| formula | symmetry | system | method | remark | result |
|---|---|---|---|---|---|
| Pd3In | Pm-3m | Rh substituting for Pd, 1 in 24 | HSE12s | - | density of states N(E) averaged over approximately EF ± 0.4 eV 0.503 states/eV per atom |
| tetragonal Al3Au4Ca2In | P-4m2 | neutral In(Au) (site 1 of 3), 30-atom supercell | r²SCAN+SOC | - | density of states N(E) averaged over approximately EF ± 0.4 eV 0.383 states/eV per atom |
| tetragonal InMgZr2 | I4/mmm | neutral N(i), 32-atom supercell | r²SCAN | - | density of states N(E) averaged over approximately EF ± 0.4 eV 0.758 states/eV per atom |
| tetragonal MoSi2Zr2 | P4/mbm | Ga(Si), 1-in-12 replacement | r²SCAN+SOC | - | density of states N(E) averaged over approximately EF ± 0.4 eV 0.363 states/eV per atom |
| SnGe9 | I-4m2 | Bi substituting for Sn, 1 in 5 | BEEF-vdW | - | density of states N(E) averaged over approximately EF ± 0.4 eV 0.138 states/eV per atom |
| tetragonal Al4Rh2Ru4TaTi | I4mm | - | GGA-PBEsol | - | density of states N(E) averaged over approximately EF ± 0.4 eV 0.351 states/eV per atom; mixing enthalpy with respect to P4mm TiRu2RhAl2 and P4mm TaRu2RhAl2 -12.00 meV per atom |
| ZrNbMn4 | F-43m | neutral Nb-on-Mn antisite, 24-atom cell | HSE | - | density of states N(E) averaged over approximately EF ± 0.4 eV 0.439 states/eV per atom; spin polarization around the Fermi energy 9.02 %; net spin magnetization integrated over the cell 37.23 μB; largest local magnetic moment (spin contribution) 3.445 μB |
| orthorhombic NbPdSi | Pnma | - | GGA-PBEsol | - | density of states N(E) averaged over approximately EF ± 0.4 eV 0.567 states/eV per atom |
| tetragonal Ir2LaTi2 | I4/mmm | neutral Ti(i), 25-atom supercell | HSE | - | density of states N(E) averaged over approximately EF ± 0.4 eV 0.614 states/eV per atom |
| tetragonal Mo5Sb4 | I4/m | Pb(Sb), 1-in-12 replacement | r²SCAN+rVV10+SOC | - | density of states N(E) averaged over approximately EF ± 0.4 eV 0.571 states/eV per atom |
| orthorhombic Al4Co2CuNi | Amm2 | - | HSEsol | - | density of states N(E) averaged over approximately EF ± 0.4 eV 0.288 states/eV per atom |
| Pt3NiSe8 | R-3m | Cl substituting for Se (next to 3 Pt), 1 in 32 | HISS | - | density of states N(E) averaged over approximately EF ± 0.4 eV 0.166 states/eV per atom |
| cubic CmO2 | Fm-3m | Ta(Cm), 1-in-8 replacement | GGA-PBEsol | doubtful | density of states N(E) averaged over approximately EF ± 0.4 eV 0.535 states/eV per atom; spin polarization around the Fermi energy 100 % |
| CePtBi | F-43m | Pd substituting for Pt, 1 in 8 | r²SCAN | doubtful: the cell isn't fully relaxed | density of states N(E) averaged over approximately EF ± 0.4 eV 0.490 states/eV per atom; spin polarization around the Fermi energy 87.53 %; net spin magnetization integrated over the cell 7.968 μB; largest local magnetic moment (spin contribution) 0.971 μB |
| TiAgAl2 | P4/mmm | - | rVV10 | - | density of states N(E) averaged over approximately EF ± 0.4 eV 0.520 states/eV per atom |
| LaPtGaN | P4/nmm | neutral Ga-on-Pt antisite, 32-atom cell | GGA-PBEsol | - | density of states N(E) averaged over approximately EF ± 0.4 eV 0.331 states/eV per atom |
| tetragonal YC2 | I4/mmm | Mo substituting for Y, 1 in 16 | GGA-PBEsol | - | density of states N(E) averaged over approximately EF ± 0.4 eV 0.257 states/eV per atom |
| Cu3Sn | P63/mmc | Ge substituting for Cu, 1 in 18 | GGA-PBEsol | - | density of states N(E) averaged over approximately EF ± 0.4 eV 0.264 states/eV per atom |
| TaPd | P4/nmm | - | HISS | - | density of states N(E) averaged over approximately EF ± 0.4 eV 0.351 states/eV per atom |
| orthorhombic Al3PtRu2 | Cmmm | Ni(Al) (14-fold site), 1-in-12 replacement | GAM | - | density of states N(E) averaged over approximately EF ± 0.4 eV 0.483 states/eV per atom |
| tetragonal IrSiSr | P4/nmm | neutral Si(Ir), 24-atom supercell | r²SCAN | - | density of states N(E) averaged over approximately EF ± 0.4 eV 0.471 states/eV per atom |
| tetragonal Al3NiPtRh | P4mm | neutral N(i), 24-atom supercell | HSE | - | density of states N(E) averaged over approximately EF ± 0.4 eV 0.247 states/eV per atom |
| tetragonal FeHfMnSi2 | I-4m2 | neutral C(i), 25-atom supercell | r²SCAN | - | density of states N(E) averaged over approximately EF ± 0.4 eV 0.467 states/eV per atom; spin polarization around the Fermi energy 3.91 %; net spin magnetization integrated over the cell 23.3 μB; largest local magnetic moment (spin contribution) 2.813 μB |
| tetragonal Cu9Ga2Zn | P4/mmm | neutral Zn(Cu) (site 3 of 4), 48-atom supercell | HSE | - | density of states N(E) averaged over approximately EF ± 0.4 eV 0.210 states/eV per atom |